PBEsol predicts that MgHF [Cmmm] has an energy relative to the Pmn21 ordering of 4.968 meV per atom. optB88-vdW predicts that Cu2ZnSnS4 [Pmc21] (remark: doubtful: it includes the strain energy of another functional's geometry) has an energy relative to the Pmn21 ordering of 33.80 meV per atom.